Computed values

Compound & Space group & Case & Functional & Remark & Result \\
\hline
CsCdAsSe3 & P21/c & N on Se's site, site 4e at 0.34 0.65 0.63 & HSE & - & trap level E$_t$ − E$_v$ (1+/0) 0.50 eV; trap depth E$_c$ − E$_t$ (1+/0) 2.33 eV; trap level E$_t$ − E$_v$ (0/1−) 1.33 eV; trap depth E$_c$ − E$_t$ (0/1−) 1.50 eV \\
NbAlBaO$_5$ & #15 & vacant aluminum site, in the growth regime where the defect forms most readily & r2SCAN with HSE06 band edges & - & formation energy in the +3 charge state with the Fermi level at the valence band maximum -1.31 eV; formation energy in the +2 charge state with the Fermi level at the valence band maximum 0.02 eV; formation energy in the 0 charge state with the Fermi level at the valence band maximum 3.62 eV; formation energy in the -1 charge state with the Fermi level at the valence band maximum 5.28 eV; formation energy in the -3 charge state with the Fermi level at the valence band maximum 8.70 eV \\
Mo$_3$InMgLiO$_{12}$ (001) surface & #2 & outermost layer 3 O, subsurface In, from the bulk band edges & r²SCAN & - & EA 4.32 eV \\
Al$_2$Pd$_3$Sr (10$\bar{1}$0) surface & #191 & outermost layer a half-occupied layer of SrPd, subsurface Al & r²SCAN & - & isotropic part of the surface stress tensor (positive for tension) 1.9 N/m \\
Ba2ZnSb2 & Ibam & Zn migration by the vacancy mechanism, charge: 2, path: the easiest & r2SCAN+rVV10 on a learned potential's paths & - & barrier height for migration 1.31 eV \\
GaInAs$_2$ & #122 & interstitial arsenic, in the growth regime where the defect forms most readily & r2SCAN+rVV10 with HSE06 band edges & further charges may be stable & formation energy in the +1 charge state with the Fermi level at the valence band maximum 2.40 eV; formation energy in the -1 charge state with the Fermi level at the valence band maximum 3.94 eV \\
GeBr2F10 & P21/c & (001) surface, ending in half a plane of F over half a plane of F, Br, F, F, half a plane of F, F, Ge, F, half a plane of F and F & r2SCAN+rVV10 & - & isotropic part of the surface stress tensor (positive for tension) 0.1 N/m \\
MgAu2Ga & P63/mmc & (10-10) surface, ending in half a plane of Ga over MgAu2 & r²SCAN & - & isotropic part of the surface stress tensor (positive for tension) 0.5 N/m \\
Cu$_2$EuKTe$_4$ (101) surface & #99 & outermost layer Cu, subsurface Te & r2SCAN+rVV10 & - & vacuum work function 5.00 eV \\
B2 AuY (110) surface & - & outermost layer AuY, subsurface AuY & r²SCAN & - & surface relaxation Δz of the outer Y atoms (relative to the slab center, outward positive) 0.05 angstrom; surface relaxation Δz of the outer Au atoms (relative to the slab center, outward positive) -0.22 angstrom \\
Nb$_7$TaLi$_8$O$_{24}$ (10$\bar{1}$0) surface & #146 & outermost layer 4 O, subsurface Li$_4$Nb$_4$O$_4$, from the bulk band edges & HSE & - & EA 4.04 eV \\
Na3Al(HPO4)(PO4)(OH) & C2/m & (100) surface, ending in half a plane of Na over 2 O & r²SCAN & - & surface energy per unit area 0.62 J/m2 \\